formula	space group	system	method	remark	theoretical gap between filled and empty levels [eV]
triclinic ordered Cd0.25Hg0.5Zn0.25Te	P1	-	GGA-PBEsol	-	0.025
tetragonal ordered Ge0.4Si0.6	I-4m2	point defect V_{Ge}^0 (next to 2 Ge and 2 Si), supercell of 50 atoms	GGA-PBEsol	-	0.000
triclinic PbFe2P4O14	P-1	point defect V_{O}^0 (site 5 of 7), supercell of 42 atoms	GGA-PBEsol	not the ground state	0.132
stannite-type Cu2HgSnTe4	-	vanadium substitutional on Hg, 1 of 4 replaced	r²SCAN	doubtful: the moment doesn't fit the electron count, so bands are partly filled on this k-mesh	0.000